Computed values

Q: What does DFT (PBEsol) give for As1 Ca1 Fe2 P1 (I4mm, tetragonal)?
A: The V/N is 14.9 Å³ per atom.

Q: What does DFT (PBE) give for wurtzite InSb (P63mc) (+1.2% uniaxial strain along [11-20])?
A: The lowest zone-centre optic mode frequency (negative when imaginary) is 28.22 cm-1.